First-principles data

We ran PBEsol on MgLaPd2Ga (I-4m2) and found that its single-crystal elastic constant C33 is 122.3 GPa, its single-crystal elastic constant C44 is 22.00 GPa, its orientationally averaged unscreened plasma frequency is 4.676 eV, its intraband plasma frequency ωp (E ∥ ab) is 4.984 eV, its Drude plasma frequency for light polarized along c is 3.991 eV and its directionally averaged resistivity–mean free path product is 12.85 10⁻¹⁶ Ω m².

When Hf2AsP (R3m) is calculated with HSE12s, the calculated band gap Eg is 0.0 eV.

We ran PBEsol on GaAlN2 (P4/nmm) (remark: without LO-TO splitting) and found that its highest optical phonon frequency at Γ is 713 cm⁻¹.

When WTaNbAl9 (Fmm2) is calculated with MACE-MPA-0 (machine-learned potential) (remark: without LO-TO splitting), the highest optical phonon frequency at Γ is 380 cm⁻¹.

When LuTaC2 (R-3m) is calculated with r²SCAN, the out-of-plane (c-axis) ρλ product is 25.41 10⁻¹⁶ Ω m².

We ran r2SCAN-L on Al5P2As3 (I-4m2) (remark: doubtful) and found that its effective mass of electrons is 0.35 m0.

We ran PBEsol on KLi2F3 (Immm) (-0.8% equibiaxial strain in (010)) and found that its E_strain is 0.394 meV per atom and its average of the two in-plane principal stresses (tension taken as positive) is -0.703 GPa.

When Ti3Al5 (Cmmm) is calculated with WC, the calculated band gap Eg is 0.0 eV.